Simulation summary

* cubic Bi$_2$O$_3$ [Fd$\bar{3}$m]: DFT-r2SCAN density 8.54 g/cm³, energy above competing phases 36 meV/atom, cohesive energy 3.86 eV/atom; vs experiment: Bi2O3 (P21/c): cohesive energy = 3.61 eV per atom (heats of formation); Bi2O3 (α (bismite), P21/c): density = 9.371 g/cm³ (X-ray)
* rhombohedral Hf3WMo(PO4)6 [R3], neutral tungsten vacancy (V_W): r²SCAN+U change of the net moment by a vacancy 0.00 μB
* orthorhombic Al$_2$In$_4$S$_9$ [Cmc2$_1$]: r²SCAN+rVV10 shear modulus 19 GPa, Young's modulus 48 GPa
* tetragonal Y$_2$TaO$_8$P [I$\bar{4}$m2]: DFT-r2SCAN shear modulus 48 GPa, Young's modulus 129 GPa
* monoclinic La$_2$TaO$_6$H [P2$_1$/c]: DFT-r2SCAN electron self-trapping energy 0.61 eV, depth of the self-trapped electron's level 1.83 eV, depth of the level of an electron self-trapped on Ta 1.83 eV
* triclinic GeH$_2$TeO$_6$ [P1]: r²SCAN+D4 calculated band gap 3.0 eV
* cubic NiTi$_3$ [Pm$\bar{3}$n]: DFT-r2SCAN bulk modulus 139 GPa
* triclinic Pb$_5$TlCs$_6$Br$_{18}$ (01$\bar{2}$) [P$\bar{1}$]: r²SCAN+rVV10 (remark: perhaps lowered by a distortion) surface energy 0.2 J/m²
* monoclinic Zn$_2$SbB$_3$O$_9$ [C2/c]: DFT-r2SCAN electronic permittivity by r2SCAN 3.54
* CaY4N4 [R3m]: DFT-r2SCAN density 4.88 g/cm³, energy above competing phases 84 meV/atom, cohesive energy 5.85 eV/atom
* Mg3RuI8 [P63mc]: HSE06+D3 volume 31 Å³ per atom
* BaTa2O6 [P-31m]: DFT-r2SCAN density 7.02 g/cm³, energy above competing phases 17 meV/atom, cohesive energy 7.15 eV/atom; vs experiment: BaTa2O6 (hexagonal, P6/mmm): density = 7.65 g/cm³ (experimental density)
* tetragonal Hf$_2$Lu$_2$Ba$_5$O$_{11}$F$_2$ [I4/mmm]: DFT-r2SCAN formation energy -3.6 eV per atom
* Hf3GaC2 [R-3m]: DFT-r2SCAN elongation of the equilibrium shape 1.12, flatness of the equilibrium shape 1, share of the equilibrium shape on its main form of face 46 %, mean surface energy of the equilibrium shape 2.15 J/m², formation energy of a 5 nm particle -0.673 eV per atom, sphericity of the equilibrium shape 0.90
* hexagonal Ga$_2$Sc$_2$MgO$_7$ [P6$_3$mc]: DFT-r2SCAN formation energy -3.0 eV per atom
* TbIr3B2 [P6/mmm], (30-31) surface: DFT-r2SCAN work function 4.3 eV